Simulation summary

DFT-r2SCAN run on LiCa2NSe [P4/mmm] finished: calculated band gap = 1.20 eV
DFT-PBEsol run on PbSi6C7 [R3m] finished: mean atomic volume = 11.3 Å³ per atom
r²SCAN+SOC run on AgTlGeCl6 [P312] finished: calculated direct gap Eg,dir = 1.525 eV
PET-OMat-S (machine-learned potential) run on Ti4C [I41/amd] finished: VRH shear modulus G = 60.59 GPa, VRH Young's modulus = 158.7 GPa, C11 = 256.5 GPa, C12 = 81.64 GPa, C13 = 92.03 GPa, C33 = 207.3 GPa